DFT results

With r²SCAN on r²SCAN+rVV10 geometries, we obtain for a surface Hf atom (bonded to 6 O, and to O of the adsorbate; 4.0 Å below the adsorbate-free surface's top heavy atom) beside intact adsorbed acetylacetone (enol) on a-HfO2 (6.7 F/nm²) (at a coverage of 0.84/nm²) (remark: one small patch, and a learned potential made the glass; the surface is metastable, as it has a lower form) a Bader charge of Hf (ground state) of 2.60 e and a Bader charge of Hf (with the core hole, counting its charge) of 2.75 e.
With optB88-vdW//rev-vdW-DF2, we obtain for HCOO adsorbed on Ir(111) precovered with 1.9 (EtCp) per nm² (1.61 nm² cell) (remark: the same calculation in rev-vdW-DF2 missed its lab check on clean surfaces; the clean surface's cell may differ in width) a change in adsorption energy from the clean surface (positive if weaker) of 0.04 eV.
Calculations on a-In-Ga-Sn-O (In:Ga:Sn = 4:1:1) containing an H_i defect (mean across sites, EF at CBM, reservoir ½H2) with HISS (remark: a learned potential made the glass; not checked against measurements; some of its traps are shallow in r2SCAN, and may ionise in a larger cell) yield a formation energy (charge -1) of 0.58 eV.
Calculations on an O atom (bonded to 2 Ga and 1 Zn; 3.31 Å from the defect) at interstitial H (charge +1; as a hydroxyl; nearest metals Ga at 2.3 Å, Ga at 2.8 Å, Ga at 2.9 Å, Zn at 2.9 Å and Ga at 3.1 Å) in amorphous Ga-Zn oxide (Ga:Zn = 5:1) with r2SCAN (remark: not checked against measurements; a learned potential made the glass; without the cell's charged background, about 0.2 eV higher per unit of positive charge; with the core hole its sign may differ) yield an initial-state O 1s binding-energy shift (relative to its element's mean in the defect-free film) of 0.23 eV and an initial-state O 1s binding-energy shift (relative to the same atom without the defect) of -0.06 eV.
Calculations on a substitutional Be impurity at the Si site (Be_Si) in cubic CoSi2 (cobalt disilicide) (No. 225) (Δμi ≤ 0 and vacancy E_f ≥ 0 as the only bounds on the rich limits, no limits from other compounds) with RPBE on r²SCAN geometries (remark: not checked against measurements) yield a solution energy (Co-rich, Be from bulk Be) of 0.31 eV and a solution energy (Si-rich, Be from bulk Be) of 0.93 eV.
Calculations on a supported Cu_4 cluster on the θ-TaN(0001) surface with a complete NH layer in the next N positions (most stable structure located, not reacted with the substrate) with r²SCAN+rVV10 (remark: this method missed its lab check; rests on an intact structure that is metastable against reacting with the surface; the program warned about an electronic state; the slab's magnetism may be an artefact; an idealized termination) yield an energy to split into adsorbed clusters of 2 and 2 atoms of 1.50 eV.
Calculations on Ir on Cd's site in Mg3CdTe4 (P-43m) (an ordered alloy) with DD-RSH-CAM (remark: spin-orbit coupling matters here, and is left out; less sure for a partly filled d or f shell) yield a transition level above valence band (+1/0) of 0.69 eV, a transition level below conduction band (+1/0) of 2.67 eV, a transition level above valence band (0/-1) of 2.38 eV and a transition level below conduction band (0/-1) of 0.97 eV.
Calculations on the recoil ejection of ZnF from the surface of fluorinated wurtzite ZnO(0001), with 5.6 bridging F per nm² (outward-normal kick to the whole ZnF group incl. shared ligands, 3 Zn-O, 1 Zn-F and 2 F-Zn bonds to the surface, Zn 1.10 Å below the highest atom, 1.08 nm² cell, 0 K, one trajectory, 6.233 eV recoil, departing fragment = kicked atoms plus ligands that stayed on them, minus any that broke away) with r²SCAN molecular dynamics (remark: may be off, as the trajectory didn't conserve energy well) yield a greatest force pulling the departing fragment back of 3.71 eV/Å and a rise of the departing fragment at the greatest force of 0.72 Å.
Calculations on the ligand transfer F* + TiCl4 → Cl* + TiFCl3, which hands Cl to a top Ga atom (originally bonded to 6 F) on six-coordinated surface site of GaF3(01-12) (2.01 nm² surface cell) with ωB97M-V//r²SCAN+rVV10 (remark: not checked against measurements) yield an energy of the most strongly bound state found (relative to the separated reactants) of -2.07 eV and a reaction energy (from the most strongly bound state found to the separated products) of 1.75 eV.
With r2SCAN, we obtain for B on Mg's site next to a vacancy of Mg in MgO (Fm-3m) (charge -1) (remark: such values missed their lab check, which had only other elements; the frozen core may make Mg's shifts 10 to 20% too large) an initial-state Mg 2p binding-energy shift from the perfect crystal (mean over 2 atoms 2.6 Å from the defect's centre) of -0.04 eV, an initial-state Mg 2p binding-energy shift from the perfect crystal (mean over 2 atoms 4.1 Å from the defect's centre) of -0.52 eV, an initial-state Mg 2p binding-energy shift from the perfect crystal (one atom 4.3 Å from the defect's centre) of 0.20 eV and an initial-state Mg 2p binding-energy shift from the perfect crystal (one atom 4.6 Å from the defect's centre) of -0.47 eV.
Calculations on the P-N pair (P_N–N_i) in alpha-gallium mononitride (charge 0, spin 1/2, about Cs symmetry, nucleus: Ga with 3 N at 1.92 to 1.93 Å and 1 P at 2.17 Å, 2.17 Å from the atom with the most spin) with HSE06 yield a quadrupole coupling eQVzz/h of ⁶⁹Ga of 10.0 MHz, a field-gradient asymmetry η of 0.41, a net spin on the atom (in its Voronoi cell) of -0.002 electrons, a net s spin on the atom (in its PAW sphere) of -0.004 electrons, a net p spin on the atom (in its PAW sphere) of -0.011 electrons and a net d spin on the atom (in its PAW sphere) of 0.004 electrons.
Calculations on (Al, P) co-doped monoclinic HfO2 (P21/c) with 9.38% Al and 9.38% P on the cation sites (zero pressure, one Hf26Al3P3O64 SQS) with r²SCAN+rVV10 yield a monoclinic angle of 101.1 degrees and a volume per cation site of 33.99 Å³.
With r²SCAN+rVV10//rev-vdW-DF2, we obtain for the splitting of surface-bound SiH4 into adsorbed SiH3 and one hydrogen adatom on the silicon-terminated (110) face of Mo3Si precovered with 6.7 iodine atoms per square nanometer (surface cell area 1.35 nm²) (remark: the same calculation in rev-vdW-DF2 missed its lab check on clean surfaces' barriers; the layer rearranges into a higher form than its reference, and a lower one may exist) a reverse activation barrier from the separately adsorbed products of 0.52 eV and an energy of the transition state relative to the gas-phase reactant of 0.66 eV.
With harmonic transition-state theory on r²SCAN+rVV10//rev-vdW-DF2, we obtain for the reaction SiHCl3* → SiCl3* + H* on Si-terminated tetragonal WSi2(112) precovered with 4.8 CH3 per nm² (1.24 nm² cell) (remark: the same calculation in rev-vdW-DF2 missed its lab check on clean surfaces' barriers; the layer rearranges into a higher form than its reference, and a lower one may exist; may be too fast, as any rise to the separated fragments isn't counted) a log10 of the forward rate constant in s⁻¹ (200 °C) of -4.7, a log10 of the forward rate constant in s⁻¹ (300 °C) of -1.8, a log10 of the forward rate constant in s⁻¹ (400 °C) of 0.3 and a log10 of the reaction probability per collision from the gas (300 °C, if the layer doesn't block it) of -15.5.
Calculations on an O atom (bonded to 3 In; 2.74 Å from the defect) at an O vacancy (charge +2; the missing O was bonded to 2 In and 2 Ga; nearest metals Ga at 2.0 Å, Ga at 2.1 Å, In at 2.4 Å, In at 2.5 Å and Ga at 3.2 Å) in amorphous In-Ga oxide (In:Ga = 1:1) with HSE06 on r²SCAN geometries (remark: such values missed their lab check; a learned potential made the glass) yield a quadrupole coupling C_Q of ¹⁷O of 4.62 MHz.
Calculations on Ti5Si3 (P63/mcm) (Mn5Si3-type structure, in tension along [2-1-10], other stresses relaxed) with r2SCAN (remark: run without spin, though a magnetic state lies lower at the highest stress) yield a strain energy (at 1% tensile strain) of 1.2 meV/atom, a strain energy (at 2.5% tensile strain) of 7.2 meV/atom, a strain energy (at 5% tensile strain) of 27.6 meV/atom, a strain energy (at 7.5% tensile strain) of 59.5 meV/atom, a strain energy (at 10% tensile strain) of 101.1 meV/atom and a strain energy (at 12.5% tensile strain) of 150.8 meV/atom.